Computed values

* ordered In0.75Ga0.25P0.25As0.75 in #6: RPBE+D3 (remark: doubtful: it includes the strain energy of another functional's geometry) formation energy -0.28 eV/atom
* ZrSnS4 in P2/m, sheet, 1 layer: r2SCAN+D3(BJ) electron affinity 6.25 eV
* CsCl-type AgY, neutral Y_Ag center, 32-atom simulation cell: PBEsol density of electronic states g(E) within roughly 0.4 eV on either side of the Fermi level 0.972 states/eV per atom
* ordered InTe0.5Se0.5 in #8, sheet, 2-layer: r2SCAN+D3(BJ) cleaving energy 0.25 J/m2
* GeBi2Te4 in R3m: r2SCAN+rVV10 mh* (harmonic average over directions) 0.434 mₑ
* lutetium yttrium nickel antimonide (LuY2Ni3Sb3) in #156, (11-20) surface, film thickness 9.0 Å: HSE06 computed Eg 0.48 eV
* molybdenum carbide (Mo2C) in #60, (010) surface, film thickness 9.1 Å: BLYP density of electronic states g(E) within roughly 0.2 eV on either side of the Fermi level 0.714 states/eV per atom
* B2 RuZr in Pm-3m, (110) surface, 6.9 Å film: PBE density of electronic states g(E) within roughly 0.2 eV on either side of the Fermi level 0.816 states/eV per atom
* delta′-Ti2N in #141, (001) surface, film thickness 6.7 Å: PBE density of electronic states g(E) within roughly 0.2 eV on either side of the Fermi level 0.710 states/eV per atom
* ordered Cd0.25Mg0.25Zn0.5S0.75Se0.25 in #8: r2SCAN+rVV10 effective mass of electrons 0.19 mₑ
* SnSi7 in Pm, neutral Si vacancy (site 2 of 7), under -1% of biaxial strain in the (001) plane ({10-10} on the underlying hexagonal axes), 32-atom cell, Sn-rich: PET-MAD-S 1.6 (machine-learned potential) formation enthalpy 1.92 eV
* ordered W0.5Mo0.5O3 in #6: HSE06@PBE computed Eg 3.04 eV
* marcasite-type NiSb2, (100) surface, film thickness 10.4 Å: LDA density of electronic states g(E) within roughly 0.2 eV on either side of the Fermi level 0.359 states/eV per atom
* AlBP2 in C2/m, (100) surface, 5.9 Å film: PBE (remark: doubtful) vacuum work function 4.81 eV
* Mo1 S1 Te1 in #160, sheet, 1-layer slab: PBE+D3(BJ) (remark: doubtful) E_vac − E_VBM 4.43 eV
* ordered SnSe1.5S0.5, sheet: HSE06 computed widest band gap in the vicinity of the Fermi level 1.433 eV, computed energy of the lowest unoccupied state relative to the highest occupied state 1.433 eV